Crystal	Case	Functional	Remark	Reaction energy of the ligand's uptake [eV]
F-covered bixbyite In2O3(111) with 3.4 F atoms per nm²	reaction In* + F* + SiI4(g) → InI* + SiFI3(g) at a top In atom (originally bonded to 3 O and 3 F), 1.78 nm² cell	rev-vdW-DF2//r2SCAN+rVV10	not checked against measurements	-1.10
surface-fluorinated monoclinic HfO2(-111) (F coverage: 18.3 atoms/nm²)	reaction Hf(C2H5)2* + F* + Zn(C2H5)2(g) → Hf(C2H5)3* + ZnF(C2H5)(g) at a top Hf atom (originally bonded to already come out onto the surface, 6.3 Å from its site, and has 6 F), in a rebuilt form of the surface, 1.31 nm² cell	HSE06-D3(BJ)//r2SCAN+rVV10	not checked against measurements; the surface has many rebuilt forms, and lower ones may exist; the surface is metastable, as it has a lower form	1.25
clean (0001)-oriented α-Al2O3 slab	reaction Al(SCH3)* + CH3SH(g) → Al(SCH3)2* + H* (on O) at a top Al atom (originally bonded to 3 O), 1.37 nm² cell	RPBE//r2SCAN+rVV10	not checked against measurements	-1.32
β-ZrF4(100) plus one ZrF4 formula unit	reaction Zr(hfac)* + F* + Hhfac(g) → Zr(hfac)2* + HF(g) at the added Zr atom (originally bonded to 6 F), 1.54 nm² cell	r2SCAN+rVV10	not checked against measurements	-0.43
amorphous AlF3	reaction Al(CH3)2* + F* + Al(CH3)3(g) → Al(CH3)3* + AlF(CH3)2(g) at a top Al atom (originally bonded to 5 F), 1.39 nm² cell	rev-vdW-DF2//r2SCAN+rVV10	not checked against measurements; a state may be metastable; one site of one small amorphous model	0.77
fluorinated β-phase Ga2O3(010) with 11.6 F per square nanometre	reaction Ga* + DME(g) → Ga(DME)* (DME = 1,2-dimethoxyethane) at a top Ga atom (originally bonded to 3 F and 2 O), 1.37 nm² cell	rev-vdW-DF2//r2SCAN+rVV10	not checked against measurements; the surface is metastable, as it has a lower form	-1.73
amorphous HfO2 (6.7 F nm⁻²)	reaction Hf(py)* + pyridine(g) → Hf(py)2* (py = pyridine) at a top Hf atom (originally bonded to 5 F and 1 O), 1.19 nm² cell	r2SCAN+rVV10	not checked against measurements; a state may be metastable; one patch of a glass that a learned potential made; the surface is metastable, as it has a lower form	-1.15
amorphous HfF4	reaction Hf(hfac)2* + F* + Hhfac(g) → Hf(hfac)3* + HF(g) at a top Hf atom (originally bonded to 6 F), 1.39 nm² cell	HSE06-D3(BJ)//r2SCAN+rVV10	not checked against measurements; a state may be metastable; crowded by its periodic images; includes a rearrangement of the surface; one site of one small amorphous model	0.97
β-ZrF4 (-111) facet	reaction Zr(CO)* + CO(g) → Zr(CO)2* at a top Zr atom (originally bonded to 6 F), 1.80 nm² cell	ωB97M-V//r2SCAN+rVV10	not checked against measurements; a state may be metastable	0.04
amorphous AlOF	reaction Al(Me2amd)* + F* + H(Me2amd)(g) → Al(Me2amd)2* + HF(g) (Me2amd = N,N'-dimethylacetamidinate) at a top Al atom (originally bonded to 4 F and 2 O), in a rebuilt form of the surface, 1.39 nm² cell	ωB97M-V//r2SCAN+rVV10	not checked against measurements; a state may be metastable; one site of one small amorphous model	1.34
fluorinated (110) face of rutile-phase SnO2 carrying 9.3 fluorine atoms per square nanometer	reaction Sn(hfac)* + F* + Hhfac(g) → Sn(hfac)2* + HF(g) at a top Sn atom (originally bonded to 5 O and 1 F), 1.29 nm² cell	rev-vdW-DF2//r2SCAN+rVV10	not checked against measurements; a state may be metastable; crowded by its periodic images; sensitive to the slab's thickness	1.50
LaF3(0001) surface	reaction La(acac)* + F* + Hacac(g) → La(acac)2* + HF(g) at a top La atom (originally bonded to 9 F), 1.33 nm² cell	rev-vdW-DF2//r2SCAN+rVV10	not checked against measurements; a state may be metastable	0.20